DFT results

crystal & symmetry & case & theory & remark & result & experiment \\
\hline
YWO4 & C2/c & - & HSE06 & doubtful: it includes the strain energy of another functional's geometry & formation enthalpy -2.7 eV atom⁻¹ & - \\
HfZrO & #65 & - & HSE06 & - & near-Fermi-level density of states (DOS, window half-width ≈ 0.4 eV) 0.363 states/eV per atom; alloy formation enthalpy from the P42/mnm parent compounds Zr₂O and Hf₂O -0.415 meV/atom & - \\
Rb₂CaZnF₆ & #225 & Br-on-F substitution, 1 in every 24 substituted & SevenNet-0 (machine-learned potential) & - & substitution energy 3.2 eV & - \\
BaNiSi (100) surface & #129 & d_slab = 4.0 Å & HSE06 & doubtful: it includes the strain energy of another functional's geometry & surface formation energy 0.8 J/m² & - \\
Au₇GaSn₂Sb₂ & #139 & neutral Ga-on-Au antisite (10-fold site), 24-atom simulation cell & r²SCAN+SOC & - & near-Fermi-level density of states (DOS, window half-width ≈ 0.4 eV) 0.411 states/eV per atom & - \\
LiBaP (112̄0) surface & #187 & d_slab = 17.5 Å & PBEsol & - & electron affinity χ 2.2 eV & - \\
HfV2B6 & P6/mmm & (10-10) surface, 9.1 Å film & r2SCAN & - & vacuum work function 5.4 eV & - \\
Ti₂Pd₅ & #15 & - & SevenNet-0 (machine-learned potential) & - & volume 15 Å³/atom & - \\
ZrIrIn₅ & #123 & - & HSEsol & - & near-Fermi-level density of states (DOS, window half-width ≈ 0.4 eV) 0.350 states/eV per atom & - \\
wurtz-stannite Cu₂ZnSiS₄ & - & - & LC-ωPBE & - & calculated largest gap near E_F 7.633 eV; calculated energy gap between occupied and unoccupied states 7.633 eV & optical gap = 3.25 eV (orthorhombic wurtz-stannite, optical band edge) \\
NbSi₂C₃ & #8 & B-on-C substitution (next to 2 Nb and 2 Si), 1 in every 15 substituted & PBEsol & - & near-Fermi-level density of states (DOS, window half-width ≈ 0.4 eV) 0.315 states/eV per atom & - \\
Ga₂AlAs₃ & #157 & - & HSE06 & - & cell parameter a 6.942 Å; lattice parameter c 6.597 Å; calculated density 4.719 g/cm³; mean distance to the closest neighbouring atom 2.457 Å; smallest interatomic separation 2.455 Å & - \\